Calculated properties

solid Hf(C5H5)(NMe2)2Cl (molecular crystal, P21/c symmetry, primitive-cell Z = 4, hypothetical structure with the Ti analogue as template) was studied in r2SCAN+rVV10//rev-vdW-DF2 (remark: the same calculation in rev-vdW-DF2 missed its lab check on differences between like compounds), where its ΔE_sub (static, no vibrations) equals 98.6 kJ/mol and its sublimation enthalpy at 298 K from the static energy with a −2RT correction equals 93.6 kJ/mol.
Within ωB97M-V//ωB97X-D3(BJ), gaseous TaCl3Br (name: bromotrichlorotantalum) (remark: a ground state's spin is unsure) is found to have an anion energy change on optimisation from the neutral molecule's geometry of -0.29 eV.
the gas-phase dissociation Si(OH)(OtBu) → Si(OH) + OtBu was studied in PBE0-D3(BJ)//ωB97X-D3(BJ) (remark: not checked against measurements), where its BDE at 0 K equals 4.63 eV.
Within optB88-vdW//r2SCAN+rVV10, the reaction Ru(dmbd)(CO)3 → Ru(dmbd)(CO)2* + CO* (Ru(dmbd)(CO)3 = tricarbonyl(2,3-dimethylbutadiene)ruthenium) at a full inhibitor layer of acetic acid (bound by AcOH → C2H3O2* + ½ H2; 5.6 per nm²) on bare TiN(100) (1.78 nm² cell) (remark: not checked against measurements; from a constrained structure, not a true saddle) is found to have an apparent activation energy relative to the separated reactants of 2.80 eV and an increase in TS energy caused by the inhibitor, relative to the uninhibited surface, each at its best site of 3.64 eV.
the O-decorated interface (15.5 O/nm²) between two (110)-oriented C11b MoSi2 crystals (stacking from bottom to top, close-packed rows parallel) was studied in LDA + Landauer transport (remark: the same calculation in r2SCAN missed its lab check on sharp joins of pure metals; an idealized interface; sensitive to the cell, as the crystal has few channels; its magnetic state is unsure; a lower structure may exist), where its area-specific resistance equals 40.5 fΩ m², its mean electron reflectance equals 83.1 % and its areal Landauer conductance equals 0.02052 ×10¹⁵ S/m².
Within RPBE, LuNi4B [P6/mmm, No. 191] is found to have a lattice constant a of 4.9858 angstrom and a unit-cell edge length c of 6.9951 angstrom. When it is measured, a = 4.934, c = 6.918 Å (298 K).
Within r2SCAN, an In atom (neighbours O at 2.06, 2.09, 2.11 and 2.32 Å; nearest metal Ga at 3.13 Å; 1.92 Å from the defect) with the most spin in its sphere at an O vacancy (charge +1; the missing O was bonded to 4 In; nearest metals In at 1.9 Å, In at 2.3 Å, In at 2.5 Å, In at 2.7 Å and In at 3.6 Å) in amorphous oxide with a metal composition of In:Ga:Zn = 2:1:1 (remark: a learned potential made the glass; this form is never the stable one in HSE06) is found to have a s-projected atomic spin population (PAW sphere) of 0.077 electrons, a p-orbital spin population in the atom's PAW sphere of 0.074 electrons and a d-projected spin population within the atomic PAW sphere of 0.006 electrons.
Within scalar-relativistic Hartree-Fock, an isolated N⁰–Sb⁰ atom pair (lowest electronic state found, relative to the separated-atom limit) (remark: not checked against measurements) is found to have an interatomic potential energy U(r) at r = 0.45 Å of 1021.3 eV, an interatomic potential energy U(r) at r = 0.5 Å of 759.2 eV, an interatomic potential energy U(r) at r = 0.6 Å of 431.0 eV, an interatomic potential energy U(r) at r = 0.7 Å of 256.4 eV, an interatomic potential energy U(r) at r = 0.8 Å of 159.4 eV and an interatomic potential energy U(r) at r = 0.9 Å of 103.0 eV.